{"compound": "monoclinic HfO2", "system": "(In_Hf + Si_Hf) complex, charge 0, spin 1/2, about C1 symmetry, nucleus: Hf with 7 O at 2.03 to 2.25 Å, 2.22 Å from the atom with the most spin", "method": "PBEsol on HSE06 geometries", "remark": "a lower, rearranged state exists; the isotropic part lacks core polarization", "A_iso(¹⁷⁷Hf) [MHz]": -16.1, "dipolar ¹⁷⁷Hf hyperfine coupling constant T (A∥ = a_iso + 2T) [MHz]": 0.49}